First-principles data

trigonal BeCd2Te3 (P3m1), at the lattice parameters of BeZn2Te3 by GW (G₀W₀@HSE06) → calculated band gap 2.52 eV
In2GaAl3P6 (P31m) by DFT (PBEsol) → bulk modulus 79 GPa